{"formula": "Fe7TaO12", "sg": "No. 12", "xc": "DFT (r2SCAN)", "bulk modulus [GPa]": 158}